Calculations on the reaction O-H* + RuCpEt(CO)2 → O-Ru(C5H5)(CO)2* + C2H6 (RuCpEt(CO)2 = dicarbonyl(cyclopentadienyl)(ethyl)ruthenium) at a full inhibitor layer of bis(dimethylamino)dimethylsilane (bound by SiMe2(NMe2)2 + H* → SiC4H12N* + C2H7N; 2.1 per nm²), less one molecule per cell, on amorphous SiO2 surface with an OH density of 4.1 nm⁻² (1.45 nm² cell, gas at 10 Pa) with transition-state theory on rev-vdW-DF2//r²SCAN+rVV10 (remark: not checked against measurements; one patch of a glass that a learned potential made; the reference layer relaxed to a lower form; the slab has a lower form; with estimated vibrations) yield an Arrhenius activation energy referenced to the adsorbed state at 250 °C of 1.82 eV, a log10 of the rate constant from the adsorbed state in s⁻¹ at 250 °C of -4.7, a log10(k_rev/s⁻¹) at 250 °C of -4.2, a k_B T² d ln k_des/dT for the gaseous product at 250 °C of 0.12 eV, a lg(k_des/s⁻¹) for gaseous product desorption, T = 250 °C of 12.8 and a log10 of the fraction of impinging molecules that react at 250 °C of -16.8.

With rev-vdW-DF2//r²SCAN+rVV10, we obtain for the reaction C3H9OSi* + H* → C3H10OSi at a full inhibitor layer of (dimethylamino)trimethylsilane (bound by SiMe3(NMe2) + H* → SiC3H9* + C2H7N; 3.1 per nm²) on hydroxylated m-HfO2(-111) (2.3 terminal OH/nm², 2.3 bridging OH/nm²) (1.31 nm² cell) (remark: r2SCAN+rVV10 missed its lab check on layers' densities and losses) an E_rxn, adsorbed final state of 0.58 eV, a reaction energy including product desorption of 1.66 eV and a gaseous product desorption energy of 1.08 eV.

With optB88-vdW//r²SCAN+rVV10, we obtain for the reaction Mo(CO)6 → Mo(CO)5* + CO* on bare TiN(100) (1.16 nm² cell) (remark: not checked against measurements) a reaction energy with the products still adsorbed and the surface annealed, referenced to the separated reactants of -2.11 eV.

With optB88-vdW//r²SCAN+rVV10, we obtain for the reaction Hf(OiPr)4 → C12H27HfO4* + H* (by C-H scission; Hf(OiPr)4 = tetraisopropoxohafnium) at a full inhibitor layer of acetic acid (bound by AcOH → C2H3O2* + ½ H2; 6.7 per nm²), less one molecule per cell, on clean (111) facet of Cu (1.48 nm² cell) (remark: not checked against measurements; the inhibitors move aside, over an unknown barrier) a transition-state level, with the zero of energy at the separated reactants of -0.20 eV, an energy barrier with respect to the adsorbed state of 0.93 eV, an E_TS(inhibited) − E_TS(uninhibited), each at its best site of 0.49 eV and a reaction energy to the adsorbed products, relative to the separated reactants of -0.81 eV.

With r²SCAN+rVV10, we obtain for the reaction RuO4 → RuO3* + O* at a full inhibitor layer of 1-hexyne (bound by BuCCH → C6H9* + ½ H2; 6.3 per nm²), less one molecule per cell, on clean (0001) facet of Ru (1.57 nm² cell) (remark: not checked against measurements; a structure isn't fully relaxed; from a constrained structure, not a true saddle; the inhibitors move aside, over an unknown barrier; the top may be a constrained point on the way into the layer) a transition-state level, with the zero of energy at the separated reactants of -0.59 eV and an E_TS(inhibited) − E_TS(uninhibited), each at its best site of 4.68 eV.

Calculations on tris(cyclopentadienyl)lanthanum adsorbed on a full inhibitor layer of (dimethylamino)trimethylsilane (bound by SiMe3(NMe2) → SiC5H14N* + ½ H2; 2.0 per nm²), less one molecule per cell, on bare W(110) (1.48 nm² cell) with rev-vdW-DF2//r²SCAN+rVV10 (remark: not checked against measurements) yield an adsorption energy for molecular (undissociated) adsorption, negative if favourable of -2.26 eV.